Calculated properties

r²SCAN+rVV10 gives wurtzite Al₀.₆₇Sc₀.₃₃N co-doped with Hf on 8.33% of cation sites and C on 8.33% of anion sites (no applied stress, one SQS realization with cell contents Al₂₈Sc₁₆Hf₄C₄N₄₄) a mean q_B(Al) of 2.48 e, a mean q_B(Sc) of 1.88 e, a mean q_B(Hf) of 2.25 e, a mean q_B(N) of -2.23 e and a mean q_B(C) of -2.65 e. r²SCAN+rVV10 gives zinc blende AlN co-doped with 2.08% Li and 4.17% Si on the cation sites (no applied stress, one SQS realization with cell contents Al₄₅Si₂LiN₄₈) a mean q_B(Al) of 2.49 e, a mean q_B(Li) of 0.87 e, a mean q_B(Si) of 3.14 e and a mean q_B(N) of -2.49 e.